{"formula": "Nb4Pt5Sn5", "sg": "I-4", "xc": "r2SCAN meta-GGA", "Nb 4d PDOS per atom integrated over occupied states": 4.1, "Nb 4d-band center vs. VBM (occupied states) [eV]": -2.29, "Pt 5d PDOS per atom integrated over occupied states": 8.8, "Pt 5d-band center vs. VBM (occupied states) [eV]": -3.99, "Sn 5s PDOS per atom integrated over occupied states": 1.4, "Sn 5s-band center vs. VBM (occupied states) [eV]": -7.40}
{"formula": "ScPtGaSi", "sg": "Amm2, orthorhombic", "xc": "r2SCAN meta-GGA", "ε2 at 0.5 eV excluding the intraband (Drude) term": 34, "ε2 at 0.75 eV excluding the intraband (Drude) term": 24, "ε2 at 1 eV excluding the intraband (Drude) term": 24, "ε2 at 1.25 eV excluding the intraband (Drude) term": 25, "ε2 at 1.5 eV excluding the intraband (Drude) term": 26, "ε2 at 2 eV excluding the intraband (Drude) term": 25}
{"formula": "Ti3TaGa2C2", "sg": "P3m1", "xc": "r2SCAN meta-GGA", "Ti 3d partial density of states at the Fermi level per eV per Ti atom": 0.62, "Ta 5d partial density of states at the Fermi level per eV per Ta atom": 0.64, "Ga 4s partial density of states at the Fermi level per eV per Ga atom": 0.017, "Ga 4p partial density of states at the Fermi level per eV per Ga atom": 0.13, "C 2p partial density of states at the Fermi level per eV per C atom": 0.028}
{"formula": "Zr3Ni3As4", "sg": "I-43d, cubic", "xc": "r2SCAN meta-GGA", "NN Ni–As separation [Å]": 2.40, "NN Zr–Ni separation [Å]": 2.64}
{"formula": "Sc7CCl12", "sg": "R3", "xc": "r2SCAN meta-GGA", "NN Sc–C separation [Å]": 2.25, "NN Sc–Cl separation [Å]": 2.51}
{"formula": "CsTbGeS4", "sg": "P21, monoclinic", "xc": "r²SCAN+rVV10", "electron DOS effective mass [m₀]": 2.6, "NC (300 K) [cm^-3]": 1.1e+20, "splitting between the lowest and second-lowest conduction bands [eV]": 0.30, "effective mass of a hole (m*h) [m₀]": 1.0, "mh* (DOS) [m₀]": 2.7, "NV (300 K) [cm^-3]": 1.1e+20}
{"formula": "Cs6Au3ICl2", "sg": "C2/m, monoclinic", "xc": "r²SCAN+rVV10", "average Bader charge of Cs [e]": 0.81, "average Bader charge of Au [e]": -0.78, "average Bader charge of I [e]": -0.79, "average Bader charge of Cl [e]": -0.86}
{"formula": "HgHF3", "sg": "P21/c, monoclinic", "xc": "r2SCAN meta-GGA", "electron effective mass me* along the c direction [m₀]": 0.36, "b-axis electron effective mass [m₀]": 0.46, "electron effective mass perpendicular to the bc plane [m₀]": 0.55}
{"formula": "CoFeS4", "sg": "P21/c, monoclinic", "xc": "r2SCAN meta-GGA", "free-carrier plasma frequency [eV]": 1.14, "rms Fermi velocity ⟨v_F²⟩^(1/2) [×10⁵ m/s]": 1.55, "interconnect figure of merit ρλ [×10⁻¹⁶ Ω m²]": 69.2, "ωp,min [eV]": 0.86, "highest plasma frequency ωp in any direction [eV]": 1.47, "resistivity–mean free path product along the best axis [×10⁻¹⁶ Ω m²]": 44.4}
{"formula": "BaAg7F12", "sg": "Im-3", "xc": "r2SCAN meta-GGA", "free-carrier plasma frequency [eV]": 1.40, "rms Fermi velocity ⟨v_F²⟩^(1/2) [×10⁵ m/s]": 1.55, "interconnect figure of merit ρλ [×10⁻¹⁶ Ω m²]": 42.4, "transport spin polarisation [%]": -100}
{"formula": "Ag3SbS4", "sg": "Pmn21, orthorhombic", "xc": "r2SCAN meta-GGA", "elastic tensor component C11 [GPa]": 63.4, "elastic tensor component C12 [GPa]": 43.2, "elastic tensor component C13 [GPa]": 36.5, "elastic tensor component C22 [GPa]": 68.3, "elastic tensor component C23 [GPa]": 43.8, "elastic tensor component C33 [GPa]": 81.2}
{"formula": "Ti2Ni2Sn", "sg": "P42/mnm, tetragonal", "xc": "r2SCAN meta-GGA", "average Bader charge of Ti [e]": 1.36, "average Bader charge of Ni [e]": -1.14, "average Bader charge of Sn [e]": -0.44}
{"formula": "CuNiRhS4", "sg": "Imma, orthorhombic", "xc": "r2SCAN meta-GGA", "density of states at the Fermi energy [per eV per atom]": 0.31}
{"formula": "SrMg3Pd", "sg": "P21/m, monoclinic", "xc": "r2SCAN meta-GGA", "mean atomic volume [Å³ per atom]": 24.9}
{"formula": "Rb2PuSi3O9", "sg": "P63/m, hexagonal", "xc": "r2SCAN meta-GGA", "magnetic moment per atom [μ_B/atom]": 0.27}
{"formula": "ErTiGe", "sg": "P4/nmm, tetragonal", "xc": "r2SCAN meta-GGA", "lightness in the CIE L*a*b* color space": 74, "CIE a*": 2, "yellowness (b*)": -5, "C* value in CIELAB color space": 5}